DFT results

We ran r2SCAN on Si diffusion in fcc Cu (bulk) (remark: this method missed its lab check) and found that its substitutional Si energy relative to the most stable Si site there is 0.00 eV and its E(Si_Cu + V_Cu pair) − E(most stable Si state there) is 1.04 eV. We ran transition-state theory on r2SCAN+rVV10 on the reaction Hf(MeCp)2Me(OMe) → C14H19HfO* + H* (by C-H scission; Hf(MeCp)2Me(OMe) = methoxo(methyl)bis(methylcyclopentadienyl)hafnium) at a full inhibitor layer of pyridine (bound by pyridine → C5H4N* + ½ H2; 4.7 per nm²) on clean W(110) surface (supercell area 1.48 nm², p_gas = 10 Pa) (remark: not checked against measurements; a product has no bond to the surface, and might desorb; the inhibitors move aside, over an unknown barrier; with estimated vibrations) and found that its decadic logarithm of the reverse reaction rate constant, k in s⁻¹, at 250 °C is -3.6. We ran rev-vdW-DF2//r2SCAN+rVV10 on the etch step (*Si)2(*SiH)SiH + H2(g) → (*Si)(*SiH)SiH2 + *SiH (H2 breaking the Si-Si back bond) on dimer-reconstructed Si(100)-(2×1) surface with each dimer atom capped by one H (surface unit cell of 1.18 nm²) (remark: not checked against measurements) and found that its binding energy of the reactant on the surface before reaction (negative if bound) is -0.05 eV and its E(product) − E(separated reactants) is 0.59 eV. We ran PBEsol on rescaled r2SCAN geometries on one additional F atom incorporated in an amorphous Ti37Al27C36 matrix (in one cell, at the highest saddle of the easiest endless path, with nearby atoms Al 1.78, Ti 2.06, Al 2.21 Å away, without zero-point energy) (remark: not checked against measurements; the glass itself settled at a site, which makes this unsure; a site's energy may be too low, if the glass itself settled; a most stable site has a host atom moved to another place, and a lower one may have been missed; for H in metallic glasses such barriers are mostly above the measured ones; a learned potential made the glass) and found that its activation barrier for diffusion is 0.84 eV. When H2 on Al/Ni-terminated NiAl(110) in the presence of preadsorbed CH3 (8.5 × 10¹⁴ cm⁻²) (0.94 nm² surface supercell) is calculated with optB88-vdW//rev-vdW-DF2 (remark: the same calculation in rev-vdW-DF2 missed its lab check on clean surfaces), the adsorbate binding energy (negative = attractive) is -0.07 eV and the change in adsorption energy relative to the clean surface (positive = weaker binding) is -0.02 eV. When the loss of one Cl atom from adsorbed SiCl4 to the Ir(111) surface, leaving SiCl3* and Cl* is calculated with optB88-vdW//rev-vdW-DF2 (remark: the same calculation in rev-vdW-DF2 missed its lab check; the saddle is mainly another motion than the bond's breaking), the E_TS − E_IS, with the adsorbed reactant as initial state is 0.64 eV and the TS energy vs. gas-phase reactant is 0.05 eV. When the gas-phase dissociative ionization e⁻ + iPr-fmd → (CH3)2CHNCHN⁺ (rearranged) + iPr + 2 e⁻ (parent molecule: the neutral radical of the N,N'-diisopropylformamidinato ligand) is calculated with ωB97M-V//ωB97X-D3(BJ) (remark: not checked against measurements), the reaction threshold energy from thermochemistry at 0 K is 9.54 eV. We ran transition-state theory on optB88-vdW//r2SCAN+rVV10 on the reaction [C4H9S]* + HfI4 → I* + [C4H9S]HfI3 at a full inhibitor layer of butanethiol (bound by BuSH → C4H9S* + ½ H2; 5.7 per nm²), less one molecule per cell, on bare Ru(0001) (1.57 nm² cell, gas at 10 Pa) (remark: not checked against measurements; a lower path may exist; from a constrained structure, not a true saddle; the separated products may be too high; the top may be a constrained point on the way into the layer; with estimated vibrations) and found that its common logarithm of the net per-site reaction rate in s⁻¹ at 150 °C, competition from other reactions ignored is -15.0, its common logarithm of the net per-site reaction rate in s⁻¹ at 250 °C, competition from other reactions ignored is -12.4 and its common logarithm of the net per-site reaction rate in s⁻¹ at 350 °C, competition from other reactions ignored is -10.6. When the surface reaction SiClCH3(a) → SiCH3(a) + Cl(a) on the Si termination of hexagonal MoSi2(10-11) is calculated with rev-vdW-DF2 (remark: this method missed its lab check; the saddle has no imaginary mode on a rigid slab; the surface itself rearranges), the E_TS − E_IS, with the adsorbed reactant as initial state is 0.12 eV. We ran ωB97M-V//ωB97X-D3(BJ) on the gas-phase ion-pair formation e⁻ + HfCpCl2 → HfCl2⁺ + Cp⁻ + e⁻ (remark: not checked against measurements) and found that its reaction threshold energy from thermochemistry at 0 K is 10.42 eV. When Si substituting for W at the coincidence interface of tetragonal WSi2(110) with Si-terminated 3C-SiC(111) (substituting for W 2.8 Å from the interface plane, one antisite atom per 0.71 nm², matched at 4:9 surface cells, rotated by 0.2°, SiC strained by -1.7% and -2.5%) is calculated with r2SCAN (remark: not checked against measurements; an idealized interface, with no sites tried inside the SiC), the impurity segregation energy with respect to a substitutional lattice site in bulk WSi2 (negative if bound) is -2.14 eV. When the activated complex in the gas-phase reaction between Si(OCH3)3(CH2CH2CH3) and cyclic OSiH2OSiH2OSiH2 yielding Si(OCH3)2(CH2CH2CH3)(OSiH2OSiH2OSiH2OCH3) (singlet path, step 1 of 2; second reactant: a molecular model of a siloxane ring of three Si; surface modeled: silica) is calculated with ωB97X-D3(BJ), the imag. freq. (abs. value) is 71 cm^-1, the O–Si distance for the extra bond between the two reactants is 2.01 Å, the O-Si MBO (additional reactant–reactant bond) is 0.42 and the sum of Hirshfeld charges on the atoms of the first reactant is 0.18 e. We ran PBE0-D3(BJ)//ωB97X-D3(BJ) on the reaction RhF2(g) + e⁻ → RhF(g) + F⁻(g) (remark: not checked against measurements) and found that its reaction threshold energy from thermochemistry at 0 K is 1.18 eV. When the reaction O-H* + SiH(NMe2)3 → O-Si(NMe2)3* + H2 (SiH(NMe2)3 = tris(dimethylamino)silane) on methylated amorphous SiO2 with 2.8 Si-CH3/nm² and 1.4 OH/nm² (model of SiOCH) (supercell area 1.45 nm², p_gas = 10 Pa) is calculated with transition-state theory on ωB97M-V//r2SCAN+rVV10 (remark: r2SCAN+rVV10 missed its lab check on sticking probabilities; one patch of a glass that a learned potential made; the slab may have a lower form; with estimated vibrations), the common logarithm of the net per-site reaction rate in s⁻¹ at 150 °C, competition from other reactions ignored is -15.3, the common logarithm of the net per-site reaction rate in s⁻¹ at 250 °C, competition from other reactions ignored is -13.0, the common logarithm of the net per-site reaction rate in s⁻¹ at 350 °C, competition from other reactions ignored is -11.4 and the common logarithm of the net per-site reaction rate in s⁻¹ at 450 °C, competition from other reactions ignored is -10.3. We ran ωB97M-V//ωB97X-D3(BJ) on the ion-pair process e⁻ + CF3CH2OCF2CHF2(g) → CHF2CF2O⁻(g) + CF3CH2⁺(g, rearranged) + e⁻ (parent molecule: 1,1,2,2-tetrafluoroethyl 2,2,2-trifluoroethyl ether) (remark: not checked against measurements) and found that its reaction threshold energy from thermochemistry at 0 K is 8.54 eV. We ran rev-vdW-DF2 on Ta((CH3)3CNH2)(NH2) adsorbed on N-terminated ε-TaN(10-11) (remark: this method missed its lab check) and found that its formation energy relative to Ta(s), CH4(g), NH3(g) and H2(g) is 0.33 eV. When the band of the O-H stretch of OH bonded to two Al (the lower in wavenumber of 2 such; one mode per cell) at the reacting site before the step O-H* + SiMe3Cl → O-SiMe3* + HCl on hydroxyl-covered (0001) face of alpha-Al2O3 with 15.3 bridged OH groups/nm² (1.4 nm² supercell) is calculated with r2SCAN+rVV10 (remark: not checked against measurements), the infrared intensity per cell for polarization perpendicular to the surface is 7.1 km/mol. We ran r2SCAN+rVV10 on tetragonal (P42/nmc) ZrO2 with Mg on 3.12% of the cation sites and Nb on 6.25% of the cation sites (stress-free, one quasi-random Zr29Nb2MgO64 cell) and found that its V/N_cation is 33.45 Å³. We ran ωB97M(2)//PBE0-D3(BJ) on the gas-phase reaction Hf(NMe2)3(OiPr) → Hf(NMe2)3(OH) + propene (remark: not checked against measurements) and found that its ΔH_rxn at 298 K is 73.3 kJ mol⁻¹. We ran ωB97M-V/C-PCM//B3LYP-D4 on the aqueous oxidation of the In-N bond of In(OH)2(H2O)-NH2 (a cluster model of InN) by Br2 (3 further explicit waters, etchant at 1 mol/L, multistep oxidation) (remark: this method missed its lab check; rough, as its top isn't a saddle; the metal has fewer neighbors than in many solids, so may react far more easily than its film; the metal may hold too few waters; ωB97M-V's barriers on metals are below measured ones) and found that its Gibbs energy of activation at 25 °C taken as the largest increase from the reactants or any preceding minimum is 51.5 kJ mol⁻¹ and its log10 of the pseudo-first-order Eyring rate constant per bond in s⁻¹ at 25 °C and 1 mol/L etchant is 3.8. We ran rev-vdW-DF2 on O3 on unpassivated, bare Pd(111) (non-dissociative adsorption, θ = 0.95 nm⁻²) (remark: the same calculation in r2SCAN+rVV10 missed its lab check; at best metastable, as a reacted form is lower in r2SCAN+rVV10) and found that its electronic adsorption energy ΔE_ads, exothermic negative is -1.86 eV. We ran ωB97M-V/SMD//B3LYP-D4 on the aqueous cleavage of the Zn-O bond of Zn(OH)(H2O)2-OZn(OH)(H2O)2 (a cluster model of an oxide of In, Ga, Zn or Sn, such as IGZO or ITO) by oxalic acid (3 further explicit waters, etchant at 1 mol/L, a path on which the metal first binds the new group) (remark: this method missed its lab check; includes the metal's uptake of water; the metal may hold too few waters; forms with a further bridge, which can be much lower, were left out) and found that its relative Gibbs energy of the post-reaction complex (25 °C, separated reactants as zero) is -93.1 kJ mol⁻¹. We ran r2SCAN+rVV10 on the reaction 1/2 H2(g) → H(surface) on H-covered Ge(100) at 9.4 H atoms/nm², starting from the clean p(2×2) buckled-dimer surface (surface unit cell of 1.28 nm²) (remark: this method missed its lab check on metals; a rebuilt layer, which a real surface needn't reach) and found that its cumulative average reaction energy up to this coverage, starting from zero is -0.44 eV and its average reaction energy from 7.8 per nm² to this coverage is -0.02 eV. We ran LAK on r2SCAN geometries on an O atom (neighbours Ga at 1.87 Å (which has 4 O), In at 2.12 Å (5 O), In at 2.13 Å (4 O); 2.33 Å from the defect) at an O vacancy (charge +1; the missing O was bonded to 2 In and 1 Ga; nearest metals Ga at 1.7 Å, In at 1.9 Å, In at 2.7 Å, Ga at 3.1 Å and Ga at 3.2 Å) in a-In-Ga-O (cation ratio In:Ga = 1:1) (remark: not checked against measurements; a learned potential made the glass; this form is never the stable one in HSE06) and found that its one-third of the trace of the ¹⁷O hyperfine tensor is -48.3 MHz, its smallest-magnitude principal value of the ¹⁷O hyperfine tensor is -36.5 MHz, its ¹⁷O hyperfine tensor eigenvalue of second-largest magnitude is -36.8 MHz and its largest-magnitude principal component of the oxygen-17 hyperfine interaction is -71.4 MHz.